{"compound": "metathesis reaction TaF5 + SiH2I2 → TaF4I + SiH2FI in the gas phase", "method": "PW6B95-D3(BJ)//ωB97X-D3(BJ)", "remark": "not checked against measurements", "Δ‡H at 298 K (singlet PES, referenced to separated reactants) [kJ mol⁻¹]": 34.4}
{"compound": "dissociative electron attachment to gas-phase MoS2 yielding S⁻ and MoS", "method": "CCSD(T)//ωB97X-D3(BJ)", "remark": "not checked against measurements; some of this molecule's thresholds have a large triples correction", "thermochemical reaction threshold ΔE(0 K) [eV]": 2.69}
{"compound": "zinc-blende Si0.5Ge0.5", "space_group": "F-43m, no. 216", "system": "vacancy-F pair (v(Ge)–F(i)), an ordered alloy, charge -1, spin 1, about Cs symmetry, nucleus: Si with 4 Ge at 2.40 to 2.41 Å, 2.41 Å from the atom with the most spin, mean of 2 alike", "method": "DD-PBE0 on HSE06 geometries", "remark": "the isotropic part lacks core polarization", "isotropic ²⁹Si hyperfine parameter A_iso [MHz]": -9.28, "²⁹Si anisotropic HFCC A_aniso (A∥ = A_iso + 2A_aniso) [MHz]": -2.58}
{"compound": "Si(110) (rest of the surface covered with H)", "system": "reaction SiH2CH3* + H* → SiH2* + CH4(g) (elimination from an adsorbed fragment; the group's CH3 leaves with the other site's H) at two bonded surface atoms (Si-SiH2CH3 and Si-H), simulation cell of area 1.25 nm²", "method": "r2SCAN+rVV10", "remark": "not checked against measurements; the path's product lies well above the lowest", "reverse activation energy relative to the adsorbed products [eV]": 0.67}
{"compound": "CH3OH on Ru(0001) in the presence of preadsorbed EtCp (1.9 ligands/nm²)", "system": "A = 1.59 nm²", "method": "r2SCAN+rVV10//rev-vdW-DF2", "remark": "the same calculation in rev-vdW-DF2 missed its lab check on clean surfaces", "Ead (negative = bound) [eV]": -0.62}
{"compound": "InGaZnO4 (amorphous)", "system": "Zn atom (neighbours O at 1.90, 1.90, 1.97 and 2.12 Å; nearest metal Zn at 2.78 Å; 4.67 Å from the defect) at an O vacancy (charge +1; the missing O was bonded to 2 Ga and 1 Zn; nearest metals Ga at 2.3 Å, Zn at 2.7 Å, Ga at 3.2 Å, Ga at 3.3 Å and Zn at 3.5 Å)", "method": "LAK on r2SCAN geometries", "remark": "a learned potential made the glass; this form is never the stable one in HSE06", "s-channel spin population in the atom's projector augmented-wave sphere [electrons]": -0.004, "p-orbital spin population in the atom's PAW sphere [electrons]": -0.003, "d contribution to the atomic spin moment inside the PAW sphere [electrons]": 0.009}
{"compound": "Ag at the Σ5 (310)[001] symmetric tilt grain boundary in fcc Cu", "system": "substituting for Cu 2.7 Å from the boundary plane, one solute atom per 0.81 nm²", "method": "DFT (r2SCAN)", "remark": "this method missed its lab check", "solute binding energy relative to a substitutional site in bulk Cu, negative if bound [eV]": -0.07}
{"compound": "gaseous PI3", "system": "name: phosphorus triiodide", "method": "B2GP-PLYP-D3(BJ)//ωB97X-D3(BJ)", "remark": "not checked against measurements", "adiabatic IE [eV]": 8.58, "vertical electron affinity [eV]": 1.10, "adiabatic electron affinity [eV]": 1.99, "E(neutral) − E(anion) at the anion's equilibrium geometry [eV]": 2.95}
{"compound": "hydrolytic Si–N scission mediated by aqueous NH3 in a Si(NHSiH3)2(OH)-NHSiH3 cluster representing silicon nitride", "system": "microsolvated by 3 extra waters, 1 mol/L etchant, associative route", "method": "ωB97M-V/SMD//B3LYP-D4", "remark": "this method missed its lab check", "relative Gibbs energy of the pre-reactive complex (25 °C, separated reactants as zero) [kJ mol⁻¹]": 22.4, "first transition-state free energy referenced to the reactants at infinite separation (silicon–oxygen bond formation, 25 °C) [kJ mol⁻¹]": 59.2, "ΔG(INT1, adduct) at 25 °C relative to separated reactants [kJ mol⁻¹]": 58.6, "Gibbs free energy of the second transition state (H transfer) relative to the separated reactants at 25 °C [kJ mol⁻¹]": 63.0, "relative Gibbs energy of the adduct INT2 (25 °C, separated reactants as zero) [kJ mol⁻¹]": 61.8, "ΔG‡ for H transfer via TS3 measured from the separated reactants at 25 °C [kJ mol⁻¹]": 70.5}
{"compound": "amorphous Ga-Zn-O with Ga:Zn = 1:1", "system": "O atom (neighbours Ga at 1.80 Å (which has 4 O), Ga at 1.89 Å (5 O), Ga at 1.94 Å (3 O); 3.1 Å from the defect) at an O vacancy holding one H (charge -1; as H on metal; the missing O was bonded to 2 Ga and 2 Zn; nearest metals Ga at 1.5 Å, Ga at 1.6 Å, Zn at 1.9 Å, Zn at 2.4 Å and Zn at 2.9 Å)", "method": "HSE06 on r2SCAN geometries", "remark": "such values missed their lab check; a learned potential made the glass; metals trap two of the electrons, and in HSE06 such forms are almost never as stable as charge +1", "oxygen-17 quadrupolar coupling C_Q [MHz]": 5.39, "ηQ": 0.44}
{"compound": "4H-SiC", "system": "Ni substituting for Si, Si_h site, net magnetic moment 3 μB when the charge is -1 and 2 μB when it is -2", "method": "DFT (r2SCAN)", "remark": "such barriers missed their lab check, and real ones can be far lower", "classical electron-capture energy barrier from the crossing of the configuration-coordinate curves, initial charge -1 [eV]": 0.05, "activation barrier for capture of an electron at charge -1, Marcus model [eV]": 0.05}
{"compound": "hydroxylated (101) surface of α-cristobalite SiO2 with 4.9 single silanol groups nm⁻²", "system": "etch step (*O)SiF3 + HF(g) → *OH + SiF4(g) (HF breaking the last Si-O back bond; once the site has reacted with 2 HF), cell area 1.63 nm²", "method": "transition-state theory on HSE06-D3(BJ)//r2SCAN+rVV10", "remark": "r2SCAN+rVV10 missed its lab check on barriers", "log10 of the rate of passing over the activation barrier in s⁻¹ per available site, gas reactant at 1 Torr, 25 °C": -10.2, "log10 of the rate of passing over the activation barrier in s⁻¹ per available site, gas reactant at 1 Torr, 250 °C": -5.0, "log10 of the rate of passing over the activation barrier in s⁻¹ per available site, gas reactant at 1 Torr, 600 °C": -2.1, "common logarithm of the elementary-step rate constant in s⁻¹ at 25 °C, referenced to the adsorbed state": -10.0, "common logarithm of the elementary-step rate constant in s⁻¹ at 250 °C, referenced to the adsorbed state": -0.4, "common logarithm of the elementary-step rate constant in s⁻¹ at 600 °C, referenced to the adsorbed state": 4.7}